Crystal  Space group  Method  Remark  Result  measured
rutile IrO2  -  r²SCAN  -  lattice parameter a 4.507 Å; length of lattice vector c 3.178 Å; ρ 11.54 g/cc; average nearest-neighbour interatomic distance 1.967 Å  a = 4.498, c = 3.154 Å (tetragonal), density = 11.66 g/cm³ (tetragonal)
orthorhombic NiRu3Si8  Cmmm  PBEsol  doubtful  lattice parameter a 7.935 Å; b-axis lattice constant 11.31 Å; length of lattice vector c 3.836 Å  -